Simulation summary

HISS gives Pt3S2Se2Te2 [P3m1, trigonal] an electronic DOS in a window of about ±0.2 eV centered on the Fermi energy of 0.253 states/eV per atom.